DFT results

r²SCAN+rVV10//rev-vdW-DF2 gives the reaction CHCHC* + O* → CCHC* + OH* on Ru(0001) (remark: the same calculation in rev-vdW-DF2 missed its lab check) an activation barrier from the separately adsorbed reactants of 1.88 eV.
LAK ΔSCF on r²SCAN geometries predicts that an O atom (neighbours Zn at 2.01 Å (which has 4 O), In at 2.12 Å (3 O), In at 2.16 Å (5 O), In at 2.34 Å (6 O); 2.65 Å from the defect) at an O vacancy holding two H (charge 0; as two H on metals; the missing O was bonded to 3 In and 1 Ga; nearest metals Ga at 1.9 Å, In at 2.3 Å, In at 2.3 Å, In at 2.4 Å and In at 3.5 Å) in amorphous phase of In-Ga-Zn-O with 5:1:3 cation stoichiometry (remark: not checked against measurements; a learned potential made the glass) has a core-level O 1s binding-energy shift (relative to its element's mean in the defect-free film) of 0.40 eV.
r²SCAN + harmonic transition-state theory gives a Ga dangling bond back-bonded to three As atoms near the HfO2/GaAs(110) interface (1.0 Å into the GaAs from interface 2, the lower (110) face of GaAs against HfO2, total charge 0, reaction: Ga• + H2 → Ga-H + H) (remark: one path at one site in one model; the released atom ends up bonded, not free; only H's modes are counted; no tunnelling; not checked against measurements) a kinetic isotope effect on the forward rate, hydrogen over deuterium (at 125 °C) of 4.3, a kinetic isotope effect on the forward rate, hydrogen over deuterium (at 400 °C) of 2.7, a kinetic isotope effect on the reverse rate, hydrogen over deuterium (at 125 °C) of 3.2 and a kinetic isotope effect on the reverse rate, hydrogen over deuterium (at 400 °C) of 2.1.
r²SCAN+rVV10 predicts that a vacuum-separated HfO2 (111) slab containing 5 cation layers and constructed from the monoclinic structure (space group P21/c) (bare) (remark: not checked against measurements; the k-mesh can miss a band edge) has an electron affinity (from the bulk band edge, mean of both faces) of 2.81 eV.
r²SCAN+rVV10 gives a Hf atom (bonded to 3 N and 5 C) of gaseous (cyclopentadienyl)tris(dimethylamido)hafnium (HfCp(NMe2)3) (isolated molecule) a shortest bond length Hf-N of 2.04 Å, a longest bond length Hf-N of 2.05 Å, a shortest bond length Hf-C of 2.51 Å and a longest bond length Hf-C of 2.56 Å.
DFT-HSE06 predicts that a C interstitial (C_i) in corundum (Al2O3) (charge +1, spin 1/2, about C1 symmetry, nucleus: O with 1 C at 1.37 Å and 3 Al at 1.85 to 2.02 Å, 1.37 Å from the atom with the most spin) (remark: this charge is never the stable one) has a principal ¹⁷O hyperfine value (smallest in size) of 7.03 MHz, a principal ¹⁷O hyperfine value (middle in size) of 8.39 MHz, a principal ¹⁷O hyperfine value (largest in size) of -33.6 MHz and a core-polarization part of the isotropic ¹⁷O hyperfine coupling of 8.62 MHz.
DFT-r2SCAN predicts that an O vacancy in amorphous InGaZnO4 of low density (5.53 g/cm³) (Fermi level at the conduction band minimum, against ½O2) (remark: a learned potential made the glass; not checked against measurements) has a standard deviation over samples of the lowest formation energy plus long-range migration barrier (charge +2) of 0.19 eV.
HSE06 on r²SCAN geometries predicts that an O atom (bonded to 1 In, 1 Ga and 2 Zn at 1.84 to 2.14 Å) in amorphous phase of In-Ga-Zn-O with 1:4:1 cation stoichiometry (defect-free, quenched sample 2) (remark: such values missed their lab check; a learned potential made the glass) has a quadrupole coupling C_Q of ¹⁷O of 3.25 MHz.
DFT-r2SCAN predicts that As-vacancy-assisted migration of As-site N in cubic GaAs (path: the lowest for long-range travel, charge +1) has a migration barrier of 2.67 eV.
RPBE on rescaled rev-vdW-DF2 geometries predicts that W(100) with one top-layer W atom replaced by Ru (remark: the same calculation in rev-vdW-DF2 missed its lab check on pure metals) has a substitution energy (Ru taken from solid Ru, W returned to solid W) of -0.65 eV and a segregation energy (from the like site 4.6 Å deep, negative if this site is favored) of -1.21 eV.
rev-vdW-DF2 predicts that IrCl3 adsorbed on Ir(111) has a shortest bond from adsorbate Ir to surface Ir of 2.55 Å, a shortest bond from adsorbate Cl to surface Ir of 2.36 Å and a longest Ir-Cl bond length within the adsorbate of 2.33 Å.
r²SCAN ΔSCF predicts that an O atom (of a hydroxyl; neighbours In at 2.28 Å (which has 6 O), In at 2.30 Å (6 O), In at 2.31 Å (6 O); H at 0.977 Å; 0.98 Å from the defect) at interstitial H (charge +1; as a hydroxyl; nearest metals In at 2.6 Å, Zn at 2.7 Å, In at 2.7 Å, Ga at 2.7 Å and In at 2.8 Å) in amorphous phase of In-Ga-Zn-O with 3:1:1 cation stoichiometry (remark: a learned potential made the glass; without the cell's charged background, about 0.2 eV higher per unit of positive charge) has a core-level O 1s binding-energy shift (relative to its element's mean in the defect-free film) of 2.00 eV.
RPBE//rev-vdW-DF2 predicts that the surface reaction cyclo[BBB](ads) → BBB(ads) on Rh(111) (remark: the saddle has no imaginary mode on a rigid slab) has an activation barrier from the adsorbed reactant of 0.00 eV.
HSE06 on r²SCAN geometries predicts that an O atom (bonded to 3 In and 1 Ga at 1.88 to 2.24 Å) in amorphous phase of In-Ga-Zn-O with 10:1:1 cation stoichiometry (defect-free, quenched sample 1) (remark: such values missed their lab check; a learned potential made the glass; the sign means little, as η is near 1) has a quadrupole coupling C_Q of ¹⁷O of 2.47 MHz.
DFT-r2SCAN predicts that a Mg–B defect pair (Mg_Ga–B_Ga) in wurtzite GaN (charge -1) has a Bader charge of N (one atom 3.5 Å from the defect's centre) of -1.72 e, a Bader charge of Ga (mean over 2 atoms 3.6 Å from the defect's centre) of 1.61 e, a Bader charge of Ga (mean over 3 atoms 4.1 Å from the defect's centre) of 1.60 e and a Bader charge of Ga (mean over 2 atoms 4.2 Å from the defect's centre) of 1.61 e.
r²SCAN+rVV10 predicts that a polar Pca2_1 ZrO2(001) slab between the (111) faces of two palladium electrodes shorted together (8 cation planes thick, fcc Pd strained to fit the film, abrupt single-domain model, polarization counted from cubic fluorite) (remark: not checked against measurements; the electrode is strained by up to 5.9%) has an out-of-plane zero-field polarization of the structure in the film's middle (counted from cubic fluorite) of 60.9 μC/cm², an electric displacement field in the film's middle of 61.8 μC/cm² and an out-of-plane strain in the film's middle (relative to the bulk at the same in-plane lattice) of -0.4 %.
HSE06 ΔSCF on r²SCAN+rVV10 geometries gives a surface Si atom (bonded to 5 O; 2.0 Å below the adsorbate-free surface's top heavy atom) beside reacted SiPh(OMe)3 (split into C8H11O2Si (on O) and CH3O (on Si)) on dried amorphous SiO2, with strained, exposed Si and 1.4 free OH per nm² (coverage 0.69 per nm²) (remark: its lab check passed, but had no case like this; one small patch, and a learned potential made the glass; the surface is metastable, as it has a lower form; other products may be lower) a core-level Si 2p3/2 binding energy (from the vacuum level of the adsorbate-free surface, calibrated to one measured line) of 109.65 eV and a core-level Si 2p3/2 binding-energy shift (relative to the substrate's own line) of 0.80 eV.
DFT-PBEsol predicts that a 2-atom W cluster on TiN(111), with a full layer of O in the places of the next N, and H on one O in three (unreacted with the surface) (remark: the same calculation in r2SCAN+rVV10 missed its lab check; rests on an intact structure that is metastable against reacting with the surface; an idealized termination) has an energy of the heaped or upright form less the flat-lying form of 0.16 eV.
RPBE predicts that the Σ13 (31-40) twin boundary in WC-type TaN (remark: not checked against measurements; a lower structure may exist) has a work of separation of 3.67 J/m².
HSE06 on r²SCAN geometries gives an O atom (bonded to 2 In and 1 Ga; 2.35 Å from the defect) at an O vacancy holding two H (charge +2; as one H on metal and a hydroxyl; the missing O was bonded to 1 In, 1 Ga and 2 Zn; nearest metals In at 1.8 Å, Zn at 2.0 Å, Zn at 2.2 Å, Ga at 2.4 Å and Zn at 3.6 Å) in amorphous phase of In-Ga-Zn-O with 2:1:1 cation stoichiometry (remark: such values missed their lab check; a learned potential made the glass) a quadrupole coupling C_Q of ¹⁷O of -5.39 MHz.
rev-vdW-DF2 predicts that gaseous Ga2(C12H18N2O2)(Me)4 (C12H18N2O2 has SMILES CC([O-])=CC(C)=NCCN=C(C)C=C(C)[O-]) (from the crystal with space group P-1, 1 formula unit per primitive cell, hypothetical packing copied from the Al analogue) has a dipole moment of 1.75 D, a lowest harmonic wavenumber of 23 cm-1, a mean Ga-O bond length of 1.954 Å, a mean Ga-N bond length of 2.018 Å and a mean Ga-C bond length of 1.972 Å.
RPBE on r²SCAN+rVV10 geometries gives single Ni atom on S-deficient freestanding monolayer 1T-PtS2, one S atom removed from the top surface (remark: not checked against measurements; assumes that the spin changes freely) a barrier to pass through the sheet from where it lands (from above) of 2.38 eV and a barrier to pass through the sheet from where it lands (from below) of 1.47 eV.
r²SCAN+rVV10//rev-vdW-DF2 gives cyclo-CCCH(O)CHCH adsorbed on Mo(321) (remark: the same calculation in rev-vdW-DF2 missed its lab check) a formation energy (against H2O(g), CH4(g) and H2(g)) of 4.30 eV.
DFT-r2SCAN gives an O atom (bonded to 3 In and 1 Zn; 2.96 Å from the defect) at an O vacancy holding one H (charge +1; as H on metal; the missing O was bonded to 2 In, 1 Ga and 1 Zn; nearest metals Ga at 2.0 Å, Zn at 2.2 Å, In at 2.4 Å, In at 2.6 Å and In at 2.8 Å) in amorphous phase of In-Ga-Zn-O with 4:1:1 cation stoichiometry (remark: not checked against measurements; a learned potential made the glass; without the cell's charged background, about 0.2 eV higher per unit of positive charge; with the core hole its sign may differ) an initial-state O 1s binding-energy shift (relative to its element's mean in the defect-free film) of 0.39 eV and an initial-state O 1s binding-energy shift (relative to the same atom without the defect) of 0.23 eV.
optB88-vdW//r²SCAN+rVV10 predicts that the reaction Ru(EtCp)2 → C14H17Ru* + H* (by C-H scission; Ru(EtCp)2 = bis(ethylcyclopentadienyl)ruthenium) at a full inhibitor layer of butanethiol (bound by BuSH → C4H9S* + ½ H2; 6.1 per nm²), less one molecule per cell, on clean cobalt (0001) surface (1.47 nm² cell) (remark: not checked against measurements) has a reaction energy (from the separated reactants to the adsorbed products) of 0.57 eV.
rev-vdW-DF2//PBE0-D3(BJ) gives the gas-phase reaction AlH(CH3)I → Al(CH3)I + H (remark: not checked against measurements) a reaction enthalpy at 298 K of 333.3 kJ/mol.
ωB97X-D3(BJ) gives the entrance-channel complex of the gas-phase TiF4 + SiCl3 → TiF3 + SiCl3F abstraction (doublet) a Ti-F distance (bond that the reaction breaks) of 1.76 Å, a Ti-F Mayer bond order (bond that the reaction breaks) of 0.92, a Si-F distance (bond that the reaction forms) of 3.07 Å and a Si-F Mayer bond order (bond that the reaction forms) of 0.02.
PBEsol on HSE06 geometries gives interstitial Cu in zinc-blende SiGe [F-43m] (an ordered alloy, charge 0, spin 1/2, about Td symmetry, nucleus: Si with 4 Ge at 2.40 Å, 4.61 Å from the atom with the most spin, mean of 12 alike) (remark: probably depends on the cell's size) a net spin on the atom (in its Voronoi cell) of 0.012 electrons.
HISS predicts that missing O atom with Cl added, near the boundary of amorphous SiO2 on amorphous InGaZnO4 (1.6 Å into the amorphous SiO2 from interface 1) (remark: one site in one model; includes a wider rearrangement of the stack; not checked against measurements) has a passivation reaction energy (negative if exothermic) exchanging atoms with Cl2 molecules (Fermi level at mid-gap of amorphous InGaZnO4) of -1.00 eV and a passivation reaction energy (negative if exothermic) from HCl, releasing 1/2 H2 (Fermi level at mid-gap of amorphous InGaZnO4) of 0.02 eV.
TASK on r²SCAN+rVV10 geometries gives 2H-MoSe2 (P63/mmc) with Ta on 2% of the Mo sites (3.2×10²⁰ cm⁻³) (bulk layered crystal, periodic array of neutral dopants, at the undoped r2SCAN+rVV10 lattice, no spin-orbit coupling) (remark: the same calculation in HSE06 missed its lab check) a calculated change in the band gap (undoped host with as many holes in jellium) of 0.003 eV, an optical effective mass (undoped host with as many holes in jellium) of 0.911 m_e and a unscreened plasma energy (undoped host with as many holes in jellium) of 0.699 eV.
DFT-r2SCAN gives the 13 O atoms (those within 4 Å of the defect) at an O vacancy (charge 0; the missing O was bonded to 1 In and 2 Ga; nearest metals Ga at 2.0 Å, In at 2.1 Å, Ga at 2.3 Å, In at 2.4 Å and In at 3.2 Å) in amorphous InGaO_x (In/Ga = 2/1) (remark: not checked against measurements; a learned potential made the glass) a mean initial-state O 1s binding-energy shift (relative to the same atoms without the defect) of 0.12 eV.
DFT-r2SCAN predicts that an O atom (bonded to 4 In at 2.12 to 2.22 Å) (the lower in coupling of 2 such) in am-In2O3 (defect-free, quenched sample 3) (remark: such values missed their lab check; a learned potential made the glass) has a quadrupole coupling C_Q of ¹⁷O of -2.50 MHz and a field-gradient asymmetry η of 0.05.